| formula | symmetry | theory | mean distance from the N site to its 5 nearest neighbours [Å] |
|---|---|---|---|
| Ga3InNSb3 | Cm | r2SCAN | 2.436 |